monoclinic Bi2InFr in C2/c by r²SCAN+rVV10 -> mean Bader basin volume (Fr) 42.8 Å³, mean Bader basin volume (In) 28.7 Å³, mean Bader basin volume (Bi) 44.8 Å³